First-principles data

| crystal | symmetry | system | theory | remark | result | observed |
|---|---|---|---|---|---|---|
| RuTa | R-3m | - | PBE | - | density of states within about 0.2 eV of the Fermi energy 1.185 states/eV per atom; average vF 4.271 10⁵ m/s | - |
| Zr3HfO8 | P-4m2 | neutral Zr-on-Hf antisite, 48-atom cell | PBEsol | - | theoretical maximum gap around the Fermi energy 4.058 eV; theoretical energy separation between the highest filled and lowest empty states 4.058 eV | - |
| Ga3Al2As5 | Cm | Ti_Al center (site 2 of 2), 1 out of 6 | SevenNet-0+D3(BJ) (machine-learned potential) | - | ΔE_sub 0.30 eV | - |
| GeSiO4 | C2 | - | revPBE+D3(BJ) | doubtful: it includes the strain energy of another functional's geometry | ΔHf -2.11 eV per atom | - |
| SnGeS2Se2 | Pm | sheet, 3 layers | PBE+D3(BJ) | doubtful | electron affinity χ 5.40 eV | - |
| 3R-NbS2 | - | 2D form, 3-layer-thick film | optB88-vdW | - | energy of cleavage 0.48 J m⁻² | - |
| ZnMgCl4 | P-1 | - | PBE+D3(BJ) | - | length of lattice vector a 3.584 Å; cell length b 6.198 Å; c 6.200 Å; D_calc 2.961 g cm⁻³; average nearest-neighbour interatomic distance 2.478 Å; Cl–neighbour distance averaged over the 3 closest atoms 2.485 Å | - |
| Bi3Pt2Sb(0001) | R-3 | 7.9 Å thick | PET-MAD-S 1.6 (machine-learned potential) | - | surface energy 0.61 J m⁻² | - |
| AlInPAs | R3m | Si_P center, +3% biaxial strain in the (0001) plane (indexed on the ordered cell), 1 in 7 | PBEsol | - | theoretical maximum gap around the Fermi energy 0.772 eV; theoretical energy separation between the highest filled and lowest empty states 0.000 eV | - |
| In4Se3S | C2/m | 2D form, 2-layer-thick film | HSE06@PBE | - | theoretical lowest direct bandgap 1.871 eV | - |
| TiHf3Se8 | P2/m | As_Se center (site 3 of 4), 1 out of 16 | LDA | doubtful: it includes the strain energy of another functional's geometry | ΔE_sub 1.75 eV | - |
| Ga4PN3 | P-43m | neutral Vac_P center, 64-site supercell, all Δμ = 0 relative to the elemental phases | PBE | doubtful: it includes the strain energy of another functional's geometry | E_form 0.63 eV | - |
| AlGa3As4 | Pm | - | PBEsol | - | theoretical band-gap energy 0.70 eV | Ga0.75Al0.25As (alloy, F-43m): band gap = 1.81 eV (film, 300 K, direct, reflectivity) |
| α-MoCl3 | C2/m | neutral Vac_Mo center, calculated in a cell of 32 atoms | PBE | - | theoretical maximum gap around the Fermi energy 0.299 eV; theoretical energy separation between the highest filled and lowest empty states 0.060 eV | - |
| AlScGaIn3N6 | Cm | - | PBEsol | - | conduction-band effective mass 0.16 m₀ | - |
| Li4Cl3Br | C2/m | (010) surface, 9.1 Å film | LDA | - | electron affinity χ 2.01 eV | - |